LDA gives a neutral niobium self-interstitial in TaNbO5 in P2/m, monoclinic (supercell size: 28 atoms) (remark: doubtful) a calculated largest E_g near the Fermi energy of 0.929 eV.